Computed values

chalcopyrite MgSnAs2 (space group I-42d); MACE-MPA-0 (machine-learned potential); elastic constant C44 22.29 GPa; ν (Hill average) 0.361; polycrystalline longitudinal elastic wave velocity vl 4.180 km/s; transverse acoustic velocity vT in polycrystalline form 1.947 km/s; θD^el 213.8 K